| Formula | Symmetry | Case | Method | Remark | Result |
|---|---|---|---|---|---|
| AlF/RhAl(110), Al/Rh-terminated surface | - | 1.01 nm² of surface per periodic cell | rev-vdW-DF2 | the surface itself rearranges | work function for an areal density of 8.9 adsorbates per nm² 4.29 eV; mean Bader partial charge summed over each adsorbate, at 8.9 adsorbates per square nanometer 0.73 e |
| TiSi₂ | No. 70 | free-standing 1.32 nm diameter [010] nanowire, a shortest and c longest, Ti₂₇Si₅₄ per period, 81 atoms in total | RPBE on rescaled r²SCAN geometries | this method missed its lab check on elements' work functions; partly reconstructed from the ideal cut | workfunction ϕ 3.93 eV |
| adlayer of dmap on Al/Ni-terminated NiAl(110) | - | 0.94 nm² cell, dmap: 1-dimethylamino-2-propoxide | rev-vdW-DF2 | - | work function for an areal density of 1.1 adsorbates per nm² 3.23 eV; mean Bader partial charge summed over each adsorbate, at 1.1 adsorbates per square nanometer -0.97 e; work function for an areal density of 2.1 adsorbates per nm² 2.98 eV; mean Bader partial charge summed over each adsorbate, at 2.1 adsorbates per square nanometer -0.91 e; work function for an areal density of 3.2 adsorbates per nm² 3.23 eV; mean Bader partial charge summed over each adsorbate, at 3.2 adsorbates per square nanometer -0.88 e |
| adsorbed layer of N atoms on Al/Co-terminated CoAl(110) | - | 0.91 nm² of surface per periodic cell | rev-vdW-DF2 | the program warned about an electronic state | work function for an areal density of 4.4 adsorbates per nm² 5.21 eV; mean Bader partial charge summed over each adsorbate, at 4.4 adsorbates per square nanometer -1.50 e; work function for an areal density of 6.6 adsorbates per nm² 5.45 eV; mean Bader partial charge summed over each adsorbate, at 6.6 adsorbates per square nanometer -1.44 e |
| initially bare RuAl(110), after adsorbing 16.0 F per nm² | - | 1.00 nm² cell | rev-vdW-DF2//r²SCAN+rVV10 | a rebuilt layer, which a real surface needn't reach; r2SCAN+rVV10 missed its lab check on level shifts; r2SCAN+rVV10's magnetism here may be an artefact | vacuum level relative to the Fermi level 6.18 eV; change in surface work function compared with the surface before modification 1.26 eV |
| Cu | No. 225 | free-standing 0.76 nm thick (110) film, 6-atomic-layer slab, ordered F adsorption on the top side at a coverage of 5.5 × 10¹⁴ atoms/cm² | RPBE on rescaled r²SCAN geometries | this method missed its lab check on elements' work functions | average work function of the top and bottom surfaces 5.10 eV |
| platinum (110) surface, bare before adsorption, with 1.1 × 10¹⁴ Cl atoms/cm² adsorbed | - | simulation cell with a 0.87 nm² cross-section parallel to the surface | r²SCAN+rVV10 | its electronic state is in doubt; r2SCAN+rVV10's magnetism here may be an artefact; this method missed its lab check on level shifts | vacuum level relative to the Fermi level 5.51 eV; change in surface work function compared with the surface before modification 0.17 eV |
| layer of adsorbed CN on the Si-terminated IrSi(011) slab (axes labelled so that b < a < c) | - | 1.57 nm² of surface per periodic cell | rev-vdW-DF2 | the surface itself rearranges; at best metastable in rev-vdW-DF2 | work function for an areal density of 12.7 adsorbates per nm² 9.32 eV; mean Bader partial charge summed over each adsorbate, at 12.7 adsorbates per square nanometer -0.60 e |
| PtAl | P213 | free-standing 0.87 nm diameter [100] nanowire, 20 atoms per repeat, as Al10Pt10 | PBEsol on rescaled r²SCAN geometries | this method missed its lab check on elements' work functions | workfunction ϕ 4.71 eV |
| pseudomorphic Ti film on Ag(110) | - | 1-monolayer film | r²SCAN+rVV10 | - | vacuum level relative to the Fermi level 3.81 eV; closest film–substrate contact to Ag, first film layer 2.81 Å; Bader atomic charge averaged over the first layer 0.87 e; absolute value of the Hirshfeld-projected spin moment per atom, top layer 1.82 μB; d-band center (ε_d) of the topmost layer relative to E_F 0.84 eV |
| Al(CH₃)-covered W(110) | - | 1.14 nm² of surface per periodic cell | rev-vdW-DF2 | lies above a mixture of thinner and denser layers in rev-vdW-DF2 | work function for an areal density of 3.5 adsorbates per nm² 4.75 eV; mean Bader partial charge summed over each adsorbate, at 3.5 adsorbates per square nanometer 0.75 e |
| pseudomorphic Ru film on Rh(110) | - | 3 atomic layers | r²SCAN+rVV10 | the slab's magnetism may be an artefact | vacuum level relative to the Fermi level 4.50 eV; closest film–substrate contact to Rh, first film layer 2.67 Å; Bader atomic charge averaged over the first layer 0.13 e; absolute value of the Hirshfeld-projected spin moment per atom, top layer 0.06 μB; d-band center (ε_d) of the topmost layer relative to E_F -1.54 eV |
| aluminum (111) surface, bare before adsorption, with 10.9 × 10¹⁴ F atoms/cm² adsorbed | - | simulation cell with a 0.83 nm² cross-section parallel to the surface | r²SCAN+rVV10 | a rebuilt layer, which a real surface needn't reach; this method missed its lab check on level shifts | vacuum level relative to the Fermi level 5.62 eV; change in surface work function compared with the surface before modification 1.43 eV |
| CoSi2 | Fm-3m | free-standing 1.88 nm thick (110) film, 10 atomic layers | PBEsol on rescaled r²SCAN geometries | this method missed its lab check on elements' work functions | workfunction ϕ 4.95 eV |
| Os | No. 194 | free-standing 0.22 nm thick (0001) film, 1 ML thick | r2SCAN | this method missed its lab check on elements' work functions; the relaxation wasn't fully converged; magnetic here, unlike the bulk, perhaps spuriously | workfunction ϕ 5.57 eV |
| an adlayer of Al(CH3) on Al/Ir-terminated IrAl(110) | - | 1.02 nm² cell | rev-vdW-DF2 | - | work function for an areal density of 1.0 adsorbates per nm² 4.87 eV; mean Bader partial charge summed over each adsorbate, at 1.0 adsorbates per square nanometer 1.24 e; work function for an areal density of 2.9 adsorbates per nm² 4.42 eV; mean Bader partial charge summed over each adsorbate, at 2.9 adsorbates per square nanometer 1.23 e; work function for an areal density of 3.9 adsorbates per nm² 4.35 eV; mean Bader partial charge summed over each adsorbate, at 3.9 adsorbates per square nanometer 1.21 e |